Q: What does HSE06 give for Ru$_3$IrSr$_8$ (Pm$\bar{3}$m, #221) (remark: doubtful: the cell and its end members may not have kept one structure)?
A: The alloy formation enthalpy from the Fm$\bar{3}$m parent compounds Sr$_2$Ir and Sr$_2$Ru is -12.99 meV/atom.